Formula & Symmetry & Method & Remark & Formation energy from the elements [eV atom⁻¹] & expt. \\
\hline
NaBiSe2 & Imma & r2SCAN & doubtful: it includes the strain energy of another functional's geometry & -0.80 & - \\
trigonal Ge2SbAlSe5 & #156 & LDA & - & -0.39 & - \\
rhombohedral InP & #166 & PBE & - & -0.13 & InP (F-43m): formation enthalpy -88.7 kJ/mol (298 K) \\
monoclinic Cd2MgSeTe2 & #8 & RPBE & - & -0.69 & - \\